Compound  Case  Method  Mean length of the C-W bonds to the surface [Å]  Mean length of the N-W bonds to the surface [Å]  Mean Bader charge of a molecule's largest adsorbed fragment [e]  Change in the cell's dipole moment from the uninhibited surface (positive if its positive end points outward) [e Å]
bare W(110)  inhibitor layer of 1,3-dimethylimidazol-2-ylidene (bound by IMe → C5H7N2* + ½ H2), 1.48 nm² cell, 0.7 molecules per nm²  r²SCAN+rVV10  2.38  2.16  -1.49  0.77